First-principles data

At the PBE0@PBE level, beta-tridymite O2Si (P63/mmc) (+1.2% biaxial strain in the (0001) plane) shows a theoretical energy gap of 7.9 eV. In experiments on unstrained O2Si (hexagonal, P3121), the band gap is 8.9 eV (direct). According to HSE06, tetragonal O2Zr (-3.6% biaxial strain in the (001) plane, other dimensions held) has a theoretical energy gap of 6.0 eV. In experiments on unstrained O2Zr (tetragonal, P42/nmc), the band gap is 5.8 eV. At the PBEsol level, cubic SrTiO3 (Pm-3m) (+1.6% biaxial strain in the (110) plane) shows a theoretical energy gap of 1.7 eV. In the lab, unstrained SrTiO3 (Pm-3m) shows a band gap of 3.2 eV (298 K). According to HSE06@PBE, ordered Sn0.75Ge0.25O2 (C2/m) (-3% biaxial strain in the (001) plane) has a theoretical energy gap of 3.2 eV. At the HSE06@PBE level, Bi2GaInO6 (P-6m2) (at 3 GPa) shows a theoretical energy gap of 2.3 eV. At the HSE06 level, O6Sr2TiZr (Fm-3m) shows a theoretical energy gap of 4.0 eV. At the SCAN level, Ge3SiO8 (C2/m) shows a theoretical energy gap of 3.0 eV. According to PBE0@PBE, NaS3Ta (Cc) (at 2 GPa) has a theoretical energy gap of 1.4 eV. According to AM05, C2Mo3 (P63/mmc) (on the lattice of Ti3C2) has a theoretical energy gap of 0.0 eV. Experimentally, unstrained C2Mo3 (complex hexagonal, P63/mmc) has a band gap of 0 eV (a metal, no gap). At the PBEsol level, Ga3AlN4 (Pm) (Pm order with 33% unlike pairs) shows a theoretical energy gap of 2.4 eV. When Al0.25Ga0.75N (alloy, amorphous) is measured, the optical gap is 4.1 eV (film, from transmission cutoff near 300 nm, UV-visible transmission).